Computed values

- monoclinic Tl4C2SeS5 (C2): DFT-r2SCAN (remark: doubtful) average electron effective mass 1.87 m_e